Calculated properties

Au9Ag2CuIn3 [P3m1] by r2SCAN meta-GGA -> near-Fermi-level density of states (DOS, window half-width ≈ 0.4 eV) 0.306 states/eV per atom